Formula  Space group  Case  Method  Remark  Result
N₄Sc₃Ti  Cmmm  neutral missing N atom (VN) (next to 4 Sc and 2 Ti), relative to the pure elements, supercell of 32 atoms  HSE  doubtful: it includes the strain energy of another functional's geometry  E_form 3.76 eV
FeMnNi₇Pt₂  Cm  -  v2-sregTM  -  DOS near EF (about ±0.4 eV) 1.016 states/eV per atom; near-EF spin polarization -49.36 %; maximum spin magnetic moment on a single atom 3.416 μ_B
La8PtAs3Te4  R-3m  neutral Te vacancy (site 2 of 2), 32-atom cell  TM  -  DOS near EF (about ±0.4 eV) 0.700 states/eV per atom
GaMgPd₂Sr  I4̄m2  neutral Pd-on-Ga antisite (PdGa), relative to the pure elements, supercell of 25 atoms  OFR2  doubtful: it includes the strain energy of another functional's geometry  E_form 0.38 eV
Mo₃P₇Ta₂W₂  P3m1  Fe atom occupying a W lattice site (FeW) (site 1 of 2), 1 in every 8 substituted  r²SCAN  -  DOS near EF (about ±0.4 eV) 0.341 states/eV per atom; near-EF spin polarization -2.74 %; total magnetic moment per cell 2.67 μ_B; maximum spin magnetic moment on a single atom 2.602 μ_B
Sb6STe8  Cm  neutral Te vacancy (site 1 of 5), 30-atom cell, from the pure elements  r2SCAN+D3(BJ)  -  E_form 1.52 eV
portlandite CaH₂O₂  -  neutral missing H atom (VH), 70-atom supercell  HSE  -  computed ε(lowest unoccupied) − ε(highest occupied) 3.134 eV; total magnetic moment per cell 1 μ_B; maximum spin magnetic moment on a single atom 0.735 μ_B
CuMg₂Y₂  C2/c  neutral missing Y atom (VY), 30-atom supercell  r²SCAN  -  mean outward NN displacement Δr around the defect -0.037 Å; displacement d_max of the most displaced host atom 0.356 Å
ZrTi2Pt3Si3  P3m1  (11-20) surface, 6.3 Å film  TM  -  electron work function 4.07 eV
V3Mo  Cmcm  (110) surface, 14.6 Å film  HSEsol  doubtful: it includes the strain energy of another functional's geometry  surface energy per unit area 3.16 J/m^2
Se₃Sr₄  C2/m  -  r²SCAN  -  DOS near EF (about ±0.4 eV) 0.229 states/eV per atom
CuOSSc  P4/nmm  (100) facet, slab thickness = 3.6 Å  HSE  -  computed lowest direct bandgap 2.481 eV
Fe₃MnNi₂  P4mm  -  GGA-PBEsol  -  magnetization M 2.08 μB/atom
AuHfN  I4/mmm  (100) facet, slab thickness = 3.9 Å  optB88-vdW  doubtful: it includes the strain energy of another functional's geometry  surface energy per unit area 1.42 J/m^2
AlCo₂Cu₂  R3̄m  -  r²SCAN  -  lowest q = 0 optical phonon frequency ν_opt (minus sign if imaginary) 87.09 cm-1
RhSc₆Te₂  P31m  neutral Sc-on-Te antisite (ScTe), 27-atom supercell  HSE  -  DOS near EF (about ±0.4 eV) 0.688 states/eV per atom